Simulation summary

## CuAlOSe [P4/nmm]
r²SCAN results
ρ: 5.68 g/cm3
formation energy ΔE_cp relative to the most competing phases: 447 meV atom⁻¹
cohesive energy: 4.44 eV atom⁻¹
DOS at E_F: 0.22 per eV per atom

## PtRhSr4 [C2/c]
r²SCAN results
ρ: 5.54 g/cm3
formation energy ΔE_cp relative to the most competing phases: 11 meV atom⁻¹
cohesive energy: 3.50 eV atom⁻¹
DOS at E_F: 0.44 per eV per atom

## Sc2SiI2 [R-3m]
Meep, on r²SCAN with the gap of HSE06 results
extinction ratio of the wire-grid polariser at a wavelength of 193 nm: 19.1 dB
TM transmittance of the wire-grid polarizer at 193 nm: 28 %

## HgCu2SiTe3S [Cm], temperature: 300, mass of: Si, mass: 72.6
Boltzmann equation in r²SCAN+rVV10, with Si's mass set to 72.6 results
share of κ_lat due to interband phonon tunnelling at room temperature (r2SCAN, Boltzmann equation, mass substitution on one element): 6.05 %
4-phonon to total scattering rate ratio τ_4ph⁻¹/τ_tot⁻¹ for heat-carrying modes with one element's mass rescaled (phonon BTE, r2SCAN, 300 K): 23.0 %
phonon mean free path at 50% cumulative lattice thermal conductivity at room temperature (BTE, r2SCAN, one element's mass changed): 28.3 nm
lattice thermal conductivity along the a axis at room temperature from the Boltzmann transport equation in r2SCAN with the atomic mass of one element changed: 1.47 W/(m K)
phonon thermal conductivity along the b axis at room temperature from r²SCAN Boltzmann transport calculations with the mass of one atomic species modified: 1.34 W/(m K)
lattice thermal conductivity along the c axis at room temperature (BTE, r2SCAN, one element's mass modified): 1.31 W/(m K)